Calculated properties

According to HSE06 on r2SCAN geometries, a Ga atom (neighbours O at 1.87, 1.90, 1.93, 1.96 and 1.99 Å; nearest metal Ga at 2.90 Å; 4.67 Å from the defect) at an O vacancy holding one H (charge 0; as H on metal; the missing O was bonded to 3 Ga; nearest metals Ga at 1.7 Å, Ga at 1.9 Å, Ga at 2.5 Å, Ga at 3.3 Å and Ga at 3.3 Å) in amorphous Ga2O3 (remark: not checked against measurements; a learned potential made the glass; this method's Ga and In couplings were 30 to 70% too small in two measured radicals; the isotropic part lacks core polarization; this form is never the stable one in HSE06) has an isotropic ⁶⁹Ga hyperfine coupling of 88.0 MHz, a principal ⁶⁹Ga hyperfine value (smallest in size) of 85.0 MHz, a principal ⁶⁹Ga hyperfine value (middle in size) of 85.0 MHz and a principal ⁶⁹Ga hyperfine value (largest in size) of 93.0 MHz.
According to HSE06 on r2SCAN geometries, a Ga atom (neighbours O at 1.82, 1.84 and 1.88 Å; nearest metal Ga at 2.80 Å; 1.48 Å from the defect) at an O vacancy (charge +1; the missing O was bonded to 3 Ga; nearest metals Ga at 1.5 Å, Ga at 2.0 Å, Ga at 2.9 Å, Zn at 3.4 Å and Ga at 3.5 Å) in amorphous oxide of Ga and Zn in the atomic ratio 2:1 (remark: not checked against measurements; a learned potential made the glass; this method's Ga and In couplings were 30 to 70% too small in two measured radicals; the isotropic part lacks core polarization; this form is never the stable one in HSE06) has an isotropic ⁶⁹Ga hyperfine coupling of 960 MHz, a principal ⁶⁹Ga hyperfine value (smallest in size) of 899 MHz, a principal ⁶⁹Ga hyperfine value (middle in size) of 904 MHz and a principal ⁶⁹Ga hyperfine value (largest in size) of 1077 MHz.
According to HSE06 on r2SCAN geometries, a Ga atom (neighbours O at 1.81, 1.87 and 1.89 Å; nearest metal Zn at 3.01 Å; 1.7 Å from the defect) with the most spin in its sphere at an O vacancy (charge +1; the missing O was bonded to 2 Ga and 1 Zn; nearest metals Ga at 1.7 Å, Ga at 1.8 Å, Zn at 3.3 Å, Ga at 3.9 Å and In at 3.9 Å) in low-density non-crystalline InGaZnO<sub>4</sub> (mass density 5.24 g/cm³) (remark: not checked against measurements; a learned potential made the glass; this method's Ga and In couplings were 30 to 70% too small in two measured radicals; the isotropic part lacks core polarization; this form is never the stable one in HSE06) has an isotropic ⁶⁹Ga hyperfine coupling of 1871 MHz, a principal ⁶⁹Ga hyperfine value (smallest in size) of 1803 MHz, a principal ⁶⁹Ga hyperfine value (middle in size) of 1804 MHz and a principal ⁶⁹Ga hyperfine value (largest in size) of 2006 MHz.
At the HSE06 on r2SCAN geometries level, a Ga atom (neighbours O at 1.79, 1.83, 1.91 and 1.91 Å; nearest metal Ga at 2.99 Å; 2.95 Å from the defect) at interstitial H (charge 0; as H on metal; nearest metals Zn at 1.9 Å, Ga at 2.2 Å, Ga at 2.8 Å, Ga at 2.9 Å and Ga at 3.0 Å) in amorphous oxide of Ga and Zn in the atomic ratio 5:1 (remark: a learned potential made the glass; this method's Ga and In couplings were 30 to 70% too small in two measured radicals; the isotropic part lacks core polarization; this form is never the stable one in HSE06) shows an isotropic ⁶⁹Ga hyperfine coupling of -16.9 MHz, a principal ⁶⁹Ga hyperfine value (smallest in size) of -16.3 MHz, a principal ⁶⁹Ga hyperfine value (middle in size) of -17.0 MHz and a principal ⁶⁹Ga hyperfine value (largest in size) of -17.4 MHz.
At the DFT-r2SCAN level, a Ga atom (neighbours O at 1.84, 1.87 and 1.98 Å; nearest metal Ga at 2.86 Å; 1.95 Å from the defect) with the most spin in its sphere at an O vacancy holding one H (charge 0; as H on metal; the missing O was bonded to 2 Ga and 1 Zn; nearest metals Ga at 1.6 Å, Ga at 2.0 Å, Zn at 2.2 Å, Ga at 3.3 Å and Ga at 3.5 Å) in amorphous oxide of Ga and Zn in the atomic ratio 1:1 (remark: not checked against measurements; a learned potential made the glass; it may ionize in a larger cell; this method's Ga and In couplings were 30 to 70% too small in two measured radicals; the isotropic part lacks core polarization; this form is never the stable one in HSE06) shows an isotropic ⁶⁹Ga hyperfine coupling of 3629 MHz, a principal ⁶⁹Ga hyperfine value (smallest in size) of 3559 MHz, a principal ⁶⁹Ga hyperfine value (middle in size) of 3561 MHz and a principal ⁶⁹Ga hyperfine value (largest in size) of 3767 MHz.